MgSiP2 in Pna2_1, antisite phosphorus on the silicon sublattice, under the most favorable growth conditions for the defect by r²SCAN with HSE06 band edges (remark: further charges may be stable) -> formation energy with Fermi level in mid gap 1.03 eV